| crystal | functional | mean lattice thermal conductivity in r2SCAN with dispersion forces at 300 K [W/(m K)] | lattice thermal conductivity in its worst direction at 300 K by the Boltzmann equation in r2SCAN [W/(m K)] | share of the lattice thermal conductivity that is tunnelling between modes at 300 K by the Boltzmann equation in r2SCAN [%] | mean width of the phonons, as a share of their frequency, at 300 K by the Boltzmann equation in r2SCAN [%] | ratio of the best direction's lattice thermal conductivity to the worst's at 300 K by the Boltzmann equation in r2SCAN |
|---|---|---|---|---|---|---|
| wurtzite MgSe | Boltzmann equation in r2SCAN+rVV10 | 23.4 | 22.02 | 0.0 | 0.7 | 1.18 |